formula  space group  case  method  workfunction [eV]
(101)-oriented orthorhombic VB4 surface  #58  -  DFT-r2SCAN  4.64
(001)-oriented orthorhombic MnNBr surface  #59  -  r2SCAN+rVV10  5.68
V4Rh  C2/m  (310) surface  DFT-r2SCAN  4.23
rock-salt ThC  Fm-3m  (100) surface  DFT-PBEsol  2.93